Zr2AuC in P6_3/mmc, Si substitutional on C, sublattice concentration 1/8 by GGA-PBEsol => mean density of states in a window of roughly ±0.4 eV centred on E_F 0.669 states/eV per atom
orthorhombic Cu2GeSe3, Pd substitutional on Cu, sublattice concentration 1/10 by r²SCAN+rVV10 => mean density of states in a window of roughly ±0.4 eV centred on E_F 0.259 states/eV per atom
Mo2AsS2 in P-1, neutral S-on-As antisite, 30-atom cell by BEEF-vdW => mean density of states in a window of roughly ±0.4 eV centred on E_F 0.344 states/eV per atom
TaNb2MoC2 in P3m1, Mn substitutional on Ta, sublattice concentration 1/4 by HSE06 => mean density of states in a window of roughly ±0.4 eV centred on E_F 0.299 states/eV per atom, spin polarization around the Fermi energy 12.05 %, M_tot per cell 2.809 μB, highest spin moment of any atom 3.677 μB